Computed values

crystal & space group & system & functional & remark & workfunction [eV] \\
\hline
PtAl₄Ge & P4/mmm & (101) slab, t_film = 10.3 Å & MS1 & doubtful & 3.91 \\